When La₃MgO (Imm2, #44) is calculated with r2SCAN+rVV10, the electronic density of states at the Fermi level N(E_F) is 0.96 per eV per atom. We ran r²SCAN on CrNi₁₅Ge₄ (P4/mmm, #123) and found that its electronic density of states at the Fermi level N(E_F) is 0.58 per eV per atom. When Y₁₀Sn₃As₃ (P6̄2m, #189) is calculated with r²SCAN, the electronic density of states at the Fermi level N(E_F) is 0.57 per eV per atom. When YRhAl₄ (Cmcm, #63) is calculated with r²SCAN, the electronic density of states at the Fermi level N(E_F) is 0.28 per eV per atom. When Ag₂AsS₂ (C2/m, #12) is calculated with r²SCAN, the electronic density of states at the Fermi level N(E_F) is 0.13 per eV per atom. When CaCoSn₂ (Cmcm, #63) is calculated with r²SCAN, the electronic density of states at the Fermi level N(E_F) is 0.40 per eV per atom. We ran r²SCAN on Fe₆CoRh₅ (Immm, #71) and found that its electronic density of states at the Fermi level N(E_F) is 0.79 per eV per atom. We ran r²SCAN on Ba₂CuSbO₆ (I4/mmm, #139) and found that its electronic density of states at the Fermi level N(E_F) is 0.071 per eV per atom.